Simulation summary

Compound; Space group; Method; DOS near EF (about ±0.2 eV) [states/eV per atom]
Zn4GaSi; Pmmm; HSE; 0.271